Sn5PSe4 [I4/mmm, no. 139] / r²SCAN+rVV10 / worst-axis resistivity scaling figure of merit ρ0 × λ 60.5 ×10⁻¹⁶ Ω m²